Simulation summary

| compound | symmetry | case | theory | result |
|---|---|---|---|---|
| triclinic C24H15F6O8PSe8 | P-1, no. 2 | - | rVV10 | lowest zone-center optical phonon frequency (negative if imaginary) -973.9 cm^-1 |
| hexagonal Ti4AlC2Te | P-6m2, no. 187 | keeping the Ti4AlC2Se lattice | OFR2 | N(E) within ~0.2 eV of E_F 0.290 states/eV per atom |
| rhombohedral ZrTi2MoN4 | R3m, no. 160 | -1.5% equibiaxial strain in (0001), other strain components zero | PET-MAD-S 1.6 (machine-learned potential) | E_strained − E_unstrained 7.877 meV per atom; mean biaxial stress (tension positive) -8.492 GPa |
| tetragonal CeRuBiO | P4/nmm, no. 129 | - | rev-vdW-DF2 | magnetization M 0.2 μ_B/atom |